DFT results

Within r2SCAN+rVV10, P4/nmm BiOBr(001) on P4/nmm Bi2OS2(001) is found to have an ideal work of separation (W_sep) of 0.349 J/m^2, a minimum interfacial distance of 3.45 Å and an interfacial dipole of -0.0445 eV.

Within r2SCAN+rVV10, Fm-3m LiF(100) on an I4/mmm CaO₂(001) substrate is found to have an ideal work of separation (W_sep) of 0.334 J/m^2, a minimum interfacial distance of 2.53 Å and an interfacial dipole of -0.202 eV.

Within r2SCAN+rVV10, Fm-3m K₂O(111) on a Fm-3m Li₂O(111) substrate is found to have an ideal work of separation (W_sep) of 0.181 J/m^2, a minimum interfacial distance of 2.59 Å and an interfacial dipole of -0.168 eV.

Within r2SCAN+rVV10, I-42d AgAlTe₂(101) on a F-43m CdTe(100) substrate, coincidence cell 2 is found to have an ideal work of separation (W_sep) of 0.610 J/m^2, a minimum interfacial distance of 2.58 Å and an interfacial dipole of -0.562 eV.

Within r2SCAN+rVV10, Fddd Ag₂SO₄(011) on a Fd-3m Ge(110) substrate is found to have an ideal work of separation (W_sep) of 1.16 J/m^2, a minimum interfacial distance of 1.93 Å and an interfacial dipole of 0.0786 eV.

Within r2SCAN+rVV10, Ce(001) in contact with cubic perovskite-type KMgF₃(110) (remark: this method failed a lab check: a work of adhesion's change between two substrates) is found to have a separation work of 0.870 J/m^2, a work of adhesion Wad (at most 2γ_metal) of 0.866 J/m^2 and a Young–Dupré contact angle of 114 °.

P63/mmc TaS2(0001) on P4/mmm TiAl(110), fit 2 was studied in r2SCAN+rVV10, where its ideal work of separation (W_sep) equals 2.06 J/m^2, its minimum interfacial distance equals 2.40 Å and its contact potential difference (CPD) equals 1.91 eV.

F-43m AlSb(110) on a P6₃/mmc MoTe₂(0001) substrate was studied in r2SCAN+rVV10, where its ideal work of separation (W_sep) equals 0.227 J/m^2, its minimum interfacial distance equals 3.80 Å and its interfacial dipole equals -0.0410 eV.